Computed values

| crystal | symmetry | system | method | remark | result | measured |
|---|---|---|---|---|---|---|
| Hf2CSi | Pmn21, #31 | (1 0 0) surface plane, t_film = 9.6 Å | PBE | - | density of states N(E) averaged over approximately EF ± 0.2 eV 0.379 states/eV per atom | - |
| strontium zirconium tin oxide (Sr2ZrSnO6) | P4/mbm, #127 | (1 0 0) surface plane, t_film = 8.7 Å | HSE03 | - | theoretical band gap 3.46 eV | - |
| ordered SrS0.25Se0.75 | R-3m, #166 | (10-10) surface plane, t_film = 6.3 Å | RPBE | doubtful: it includes the strain energy of another functional's geometry | surface formation energy 0.85 J/m2 | - |
| sodium silver chloride (NaAgCl2) | P4/mmm, #123 | (1 1 0) surface plane, t_film = 8.3 Å | LDA | doubtful: it includes the strain energy of another functional's geometry | surface formation energy 0.32 J/m2 | - |
| In3Ga2P4As | Cm | Te substituting for P (site 2 of 4), 1 in 12 | PET-OMat-S (machine-learned potential) | - | substitutional energy 0.08 eV | - |
| tantalum tungsten molybdenum sulfide (TaW2MoS8) | P-6m2, #187 | neutral S-site vacancy (VS) (site 3 of 4), 36-site supercell | PBE+D3(BJ) | - | average outward displacement of the defect's nearest neighbors -0.027 angstrom; maximum host-atom displacement Δr_max 0.029 angstrom | - |
| rock salt MgSe | Fm-3m, #225 | (1 1 0) surface plane, t_film = 3.9 Å | HSE06@PBE | - | theoretical band gap 2.61 eV | bulk MgSe (zinc blende, F-43m): band gap = 4.05 eV (300 K) |
| strontium zirconium oxide (SrZrO3) | Imma, #74 | - | PBEsol | - | heat of formation -3.40 eV atom⁻¹ | SrZrO3 (Pnma): formation enthalpy = -422.6 kcal/mol (298 K) |
| ordered Hf0.5Zr2.5N4 | I-4, #82 | - | PBE | - | heat of formation -1.63 eV atom⁻¹ | - |
| 1T-HfS2 | - | Te-for-S substitution (TeS), site fraction 1/18 | LDA | doubtful: it includes the strain energy of another functional's geometry | substitutional energy 1.50 eV | - |
| TiGeCSi | P3m1, #156 | (11-20) surface plane, t_film = 5.4 Å | PBEsol | - | valence band maximum below the vacuum level 4.69 eV | - |
| hafnium tungsten telluride (HfWTe8) | P422, #89 | (1 0 0) surface plane, t_film = 19.4 Å | PW91 | - | density of states N(E) averaged over approximately EF ± 0.2 eV 0.522 states/eV per atom | - |